Calculated properties

ZnIn6Sn in No. 12 by DFT (r2SCAN) → permittivity at 633 nm (ε1) -43, permittivity at 633 nm (ε2) 20
Zr3Ru2In in No. 123 by DFT (r2SCAN) → permittivity at 633 nm (ε1) 1.9, permittivity at 633 nm (ε2) 27